zircon-type ZrSiO$_{4}$, phosphorus-vacancy pair (PSi–VO), charge 0, spin 1/2, about Cs symmetry by DD-PBE0 on HSE06 geometries => net spin on all the O atoms 0.22 electrons, net spin on all the P atoms 0.10 electrons, net spin on all the Si atoms 0.01 electrons, net spin on all the Zr atoms 0.66 electrons
monoclinic zirconium oxide, titanium-oxygen pair ($\mathrm{Ti_{Zr}}$–$\mathrm{O_{i}}$), charge -1, spin 1/2, about C1 symmetry by r²SCAN on HSE06 geometries (remark: this charge is never the stable one) => net spin on all the O atoms 1.04 electrons, net spin on all the Ti atoms 0.00 electrons, net spin on all the Zr atoms -0.04 electrons